Computed values

Formula & Case & Method & Remark & Hf 4f7/2 binding energy (referenced to the vacuum level of the adsorbate-free surface, calibrated to one measured line) [eV] \\
\hline
aminated monoclinic HfO2(001), with 3.8 bridging NH2 and 3.8 bridging OH per nm² & surface Hf atom (bonded to 5 O and N, and to P of the adsorbate; 1.3 Å below the adsorbate-free surface's top heavy atom) beside intact adsorbed PH3, coverage 0.95 per nm² & r²SCAN ΔSCF on r²SCAN+rVV10 geometries & its lab check passed, but had no case like this; the surface is metastable, as it has a lower form; its calibration, in a metal, may not carry over; less sure for a transition metal in a compound & 20.57 \\